Calculated properties

YCoGa4 [No. 63] / r2SCAN meta-GGA / colour CIELAB (L*) 80 / colour CIELAB (a*) -1 / colour CIELAB (b*) 0.00 / colour CIELAB (C*) 1
La2GaAl2Si [P-6m2] / r2SCAN meta-GGA / colour CIELAB (L*) 76 / colour CIELAB (a*) -1 / colour CIELAB (b*) 1 / colour CIELAB (C*) 2
Hf2AsSe2 [No. 166] / r2SCAN+rVV10 / colour CIELAB (L*) 56 / colour CIELAB (a*) 14 / colour CIELAB (b*) -10 / colour CIELAB (C*) 17
Sn5As4P [No. 139] / r2SCAN meta-GGA / colour CIELAB (L*) 89 / colour CIELAB (a*) -2 / colour CIELAB (b*) 1 / colour CIELAB (C*) 2
ZrPdZn [P-62m] / r2SCAN meta-GGA / colour CIELAB (L*) 80 / colour CIELAB (a*) 0.00 / colour CIELAB (b*) 3 / colour CIELAB (C*) 3
Sn3Ge2Te6 [No. 166] / r2SCAN+rVV10 / colour CIELAB (L*) 84 / colour CIELAB (a*) -3 / colour CIELAB (b*) 3 / colour CIELAB (C*) 4
NbMoS3 [P21/m] / r2SCAN meta-GGA / colour CIELAB (L*) 67 / colour CIELAB (a*) 2 / colour CIELAB (b*) -2 / colour CIELAB (C*) 3
TaNb2Au2 [I4/mmm] / r2SCAN meta-GGA / colour CIELAB (L*) 79 / colour CIELAB (a*) -1 / colour CIELAB (b*) 0.00 / colour CIELAB (C*) 1
HfTi2NbC4 [No. 10] / r2SCAN meta-GGA / colour CIELAB (L*) 72 / colour CIELAB (a*) -2 / colour CIELAB (b*) -1 / colour CIELAB (C*) 2
HfNb2 [I4/mmm] / r2SCAN meta-GGA / colour CIELAB (L*) 79 / colour CIELAB (a*) 3 / colour CIELAB (b*) 2 / colour CIELAB (C*) 4
ScNiCuSi2 [I-4m2] / r2SCAN meta-GGA / colour CIELAB (L*) 72 / colour CIELAB (a*) 2 / colour CIELAB (b*) 0.00 / colour CIELAB (C*) 2
MgCu3Au4 [No. 51] / r2SCAN meta-GGA / colour CIELAB (L*) 87 / colour CIELAB (a*) 1 / colour CIELAB (b*) 12 / colour CIELAB (C*) 12
Cu5P [No. 12] / r2SCAN meta-GGA / colour CIELAB (L*) 85 / colour CIELAB (a*) -1 / colour CIELAB (b*) 6 / colour CIELAB (C*) 6
Ni3AuBi8 [No. 148] / r2SCAN meta-GGA / colour CIELAB (L*) 86 / colour CIELAB (a*) -1 / colour CIELAB (b*) 0.00 / colour CIELAB (C*) 1
Ba2ZnGa3 [Fmmm] / r2SCAN meta-GGA / colour CIELAB (L*) 67 / colour CIELAB (a*) 20 / colour CIELAB (b*) -5 / colour CIELAB (C*) 21
rock-salt zirconium carbide [No. 225] / r2SCAN meta-GGA / colour CIELAB (L*) 72 / colour CIELAB (a*) 1 / colour CIELAB (b*) 5 / colour CIELAB (C*) 5